Calculated properties

[HSE06] SrTa2Cl12 (I-42d): calculated energy gap = 4.02 eV
[r2SCAN] thorium iridium germanide (ThIrGe) (#62): ρ_calc = 13.38 g cm⁻³, energy relative to competing phases = 7 meV per atom, E_coh per atom = 6.61 eV/atom, N(EF) = 0.93 per eV per atom
[HSE06] BaSrTiO4 (I4mm): atomic volume = 14.4 Å^3/atom
[r2SCAN] tungsten oxide (WO3) (#146) (remark: without LO-TO splitting): highest optical phonon frequency at Γ = 1003 1/cm
[r2SCAN] actinium palladium silicide (AcPdSi3) (#107): total magnetic moment per atom = 0.00 μB/atom
[r2SCAN] RbIO3 (#9): ε∞ (r2SCAN) = 2.84
[r2SCAN] B4SeS3 (#156): average electron effective mass = 0.46 m_0
[PBEsol, from the optical spectrum] CaMgCd intermetallic (#129), wavelength: 800, thickness: 10: intraband plasma energy ħω_p = 5.38 eV